Calculations on the encounter complex of the gas-phase protolysis V(N(CH<sub>3</sub>)<sub>2</sub>)4 + HCOOH → V(N(CH<sub>3</sub>)<sub>2</sub>)3(HCOO) + HN(CH<sub>3</sub>)<sub>2</sub> (doublet state) with ωB97X-D3(BJ) yield a d(V–N) for the bond broken by the reaction of 1.91 Å, a V-N MBO (bond broken on reaction) of 0.79, a d(H–O) for the bond broken by the reaction of 1.04 Å, a H-O MBO (bond broken on reaction) of 0.82, a separation of the vanadium and oxygen atoms between which the reaction forms a bond of 3.78 Å and a V-O Mayer bond order (bond formed by the reaction) of 0.00.